Computed values

one Pt adatom at the A step of Cu(111), the step with a square microfacet
functional: r2SCAN+rVV10
remark: this method missed its lab check on metal adatoms; one such structure, met by chance
adsorption energy from the free atom, once it has entered or rearranged the surface: -6.398 eV